{"compound": "amorphous phase of In-Ga-Zn-O with 1:3:6 cation stoichiometry", "system": "H atom (neighbours Zn at 1.58 Å (which has 3 O), In at 2.23 Å (5 O); nearest O at 2.47 and 2.54 Å) at interstitial H (charge -1; as H on metal; nearest metals Zn at 1.6 Å, In at 2.2 Å, Zn at 2.6 Å, Ga at 2.7 Å and Ga at 3.1 Å)", "method": "HSE06 on r2SCAN geometries", "remark": "such values missed their lab check, which had only other elements; a learned potential made the glass; usually not the lowest form at this charge; includes a lasting rearrangement of the glass", "C_Q(²H) [MHz]": 0.078, "η_Q": 0.09}